Computed values

Crystal & System & Method & RPBE adsorption energy of F [eV] \\
\hline
tetragonal molybdenum monoboride & (112) surface, slab: large & RPBE & -0.52 \\